{"compound": "Al5Ag3", "space_group": "#8", "method": "r2SCAN meta-GGA", "room-temperature resistivity [micro-ohm cm]": 7}
{"compound": "WTi2B2", "space_group": "#127", "method": "r2SCAN meta-GGA", "room-temperature resistivity [micro-ohm cm]": 12}
{"compound": "BiSc2Se", "space_group": "#187", "method": "r2SCAN meta-GGA", "room-temperature resistivity [micro-ohm cm]": 35}
{"compound": "Ho3P2S", "space_group": "Immm", "method": "r2SCAN meta-GGA", "room-temperature resistivity [micro-ohm cm]": 14}